{"compound": "CdI2-type ZrSe2", "method": "r²SCAN", "r2SCAN high-frequency relative permittivity": 11.29}
{"compound": "Bi2Ti2O7", "space_group": "Fd-3m", "method": "r²SCAN", "r2SCAN high-frequency relative permittivity": 7.43}
{"compound": "TaTiSrKO6", "space_group": "F-43m", "method": "r²SCAN", "r2SCAN high-frequency relative permittivity": 5.29}
{"compound": "Bi2S3", "space_group": "R-3m", "method": "r²SCAN", "r2SCAN high-frequency relative permittivity": 11.49, "measured": "Bi2S3 (orthorhombic, Pnma): electronic permittivity 10.9"}
{"compound": "AuVO3", "space_group": "Imma", "method": "r²SCAN", "r2SCAN high-frequency relative permittivity": 4.64}
{"compound": "NiSiSe", "space_group": "Pca21", "method": "r²SCAN", "r2SCAN high-frequency relative permittivity": 23.85}
{"compound": "As2TeSe2", "space_group": "R-3m", "method": "r²SCAN", "r2SCAN high-frequency relative permittivity": 37.23}
{"compound": "AlCuGeSiAs4", "space_group": "I-4", "method": "r²SCAN", "r2SCAN high-frequency relative permittivity": 13.54}